Simulation summary

SrLaIr (space group P3m1, no. 156), neutral La-on-Ir antisite, 27-atom cell by vdW-DF-cx -> N(E) within ~0.4 eV of EF 0.694 states/eV per atom
Pd3Bi2S2 (space group I213, no. 199) by SCAN+rVV10 -> N(E) within ~0.4 eV of EF 0.259 states/eV per atom
Zr3S (space group Cmcm, no. 63), P at the S position, 1 in 6 by PBEsol -> N(E) within ~0.4 eV of EF 0.761 states/eV per atom
CsGdTe4 (space group P4/nbm), neutral Gd interstitial, 24-atom cell by HSE06 -> computed HOMO-LUMO gap 0.000 eV
Cd4Zn2S3Te3 (space group P1, no. 1), Bi at the Cd position (site 3 of 4), 1 in 8 by LDA (remark: doubtful: it includes the strain energy of another functional's geometry) -> ΔE_sub 1.82 eV
(010) SnGe4Si surface (space group Cm, no. 8), 6.1 Å film, hydrogen-capped by PBEsol -> IP 4.59 eV
Ba3CaIr2O9 (space group P-3m1, no. 164) by r2SCAN+rVV10 -> N(E) within ~0.4 eV of EF 0.258 states/eV per atom, spin polarization near EF -53.57 %, maximum local spin moment 0.941 μB
TaIrZn2 (space group F-43m), (110) surface, 8.7 Å film by MGGAC -> work function Φ 4.71 eV
ordered Mg0.5Zn0.5SnO2 (space group Pm, no. 6), neutral O monovacancy (site 1 of 4), 32-atom cell, from the pure elements by TM (remark: doubtful: it includes the strain energy of another functional's geometry) -> defect formation enthalpy ΔHf 4.25 eV
(10-10) CaCu2Si surface (space group R-3m, no. 166), 5.9 Å film by PBEsol -> work function Φ 3.84 eV
(010) Y2IrNi surface (space group P21/m, no. 11), 6.1 Å film by r2SCAN -> average nearest-neighbor distance ⟨dNN⟩ 2.639 Å, film thickness (nucleus to nucleus) 3.995 Å, min. internuclear distance 2.423 Å
FePd5, (010) film, about 11 Å thick, with Ni for the outermost Pd by HSE06 (remark: doubtful: the result may owe much to the strain of another method's geometry) -> work function Φ 3.75 eV